Task: estimate the PET-MAD-S 1.6 (machine-learned potential) result for MgTaIr₂ (Pmmm, #47).
Answer: min. optical phonon freq. at Γ (imag. as negative) 91.85 cm-1

Q: What does DFT (PBEsol) give for MgHg₂Te₃ (I4̄m2, #119)?
A: The min. optical phonon freq. at Γ (imag. as negative) is 21.44 cm-1.

Q: What does DFT (PBEsol) give for YScAu₂Ge₂ (P3m1, #156)?
A: The min. optical phonon freq. at Γ (imag. as negative) is 70.54 cm-1.

Q: What does HSE06+D3 give for β-gallium(II) sulfide (P6₃/mmc, #194)?
A: The min. optical phonon freq. at Γ (imag. as negative) is 24.76 cm-1.